Computed values

Crystal & Space group & Case & Method & Remark & Result \\
\hline
ordered W$_{0.75}$Mo$_{0.25}$S$_{2}$ & Pmm2 & neutral S$_\text{W}$ center (site 2 of 3), 24-atom supercell & HSE06 & - & calculated energy of the lowest unoccupied state relative to the highest occupied state 0.587 eV \\
Bi$_{2}$O$_{2}$Te & I4/mmm & - & PBEsol & - & formation energy per atom -1.0 eV/atom \\
TaWS$_{4}$ (tantalum tungsten sulfide) & P$\bar{6}$m2 & neutral V$_\text{S}$ center (next to 3 Ta), 24-atom host supercell, chemical potentials taken from the elemental phases & PBE+D3(BJ) & - & formation energy E$_{f}$ 3.2 eV \\
ScInAl$_{2}$O$_{6}$ (scandium indium aluminum oxide) & R3 & Zn$_\text{Sc}$ center, 1 of 4 replaced & PBE & - & lattice parameter along the a axis 5.144 Å; c-axis length 13.44 Å; average of the 6 shortest interatomic distances from the doping site 2.149 Å; change in average atomic volume -0.362 % \\
2H-TaS2 & P63/mmc & N substituting for S, 1 in 16 & PBE+D3(BJ) & - & substitutional energy 1.5 eV \\
AgRbCsSbCl$_{6}$ & F$\bar{4}$3m & - & LDA (VWN) & - & hole effective mass (harmonic mean over directions) 0.356 m_e \\
ordered Mg$_{0.5}$Zn$_{0.5}$O & C2/m & neutral V$_\text{Zn}$ center (site 1 of 2), 24-atom supercell & r2SCAN & - & average outward movement of the atoms coordinating the defect site 0.110 Å; maximum displacement of a host atom from its unrelaxed position 0.131 Å \\
HfTa$_{2}$Nb$_{2}$C$_{5}$ (hafnium tantalum niobium carbide) & Cm & - & PBEsol & - & DOS within ~0.2 eV of E$_{F}$ 0.309 states/eV per atom \\
intermetallic LaNiZn & P31m & Fe$_\text{Ni}$ center (6-fold site), 1 of 9 replaced & AM05 & - & DOS within ~0.4 eV of E$_{F}$ 0.723 states/eV per atom; degree of spin polarisation around E$_{F}$ -5.76 %; total magnetic moment per cell 1.582 μ_B; largest atomic spin magnetic moment 1.909 μ_B \\
HfZr & R-3m & (10-10) surface, 6.3 Å film & PET-OMAD-S (machine-learned potential) & - & γ$_{surf}$ 1.7 J m⁻² \\
SnSSe & - & neutral V$_\text{Sn}$ center (next to 4 S and 2 Se) in a sheet, 27-atom supercell & PBEsol & doubtful & ionisation energy 6.2 eV \\
TiSnSe$_{4}$ (titanium tin selenide) & P2/m & nanosheet, layer count 1 & MACE-MPA-0 (machine-learned potential) & doubtful: it includes the strain energy of another functional's geometry & formation energy per atom -0.7 eV/atom \\
SnTaS$_{2}$Se$_{2}$ & Pm & Cl$_\text{Se}$ center (next to 2 Sn and 1 Ta), 1 of 8 replaced & PET-MAD-S 1.6 (machine-learned potential) & doubtful: it includes the strain energy of another functional's geometry & substitutional energy -1.0 eV \\
ordered InAs$_{0.25}$Sb$_{0.75}$ & P$\bar{4}$m2 & neutral In$_\text{Sb}$ center (site 1 of 2), 32-atom host supercell, chemical potentials taken from the elemental phases & PBE & doubtful & formation energy E$_{f}$ 0.9 eV \\
intermetallic PdNi(10$\bar{1}$0) & R$\bar{3}$m & t$_{film}$ = 4.6 Å & PW91 & - & E$_{vac}$ − E$_{F}$ 4.8 eV \\
AlB2-type TiB$_{2}$ & P6/mmm & neutral C$_\text{i}$ center, 24-atom supercell & LDA & - & DOS within ~0.4 eV of E$_{F}$ 0.190 states/eV per atom \\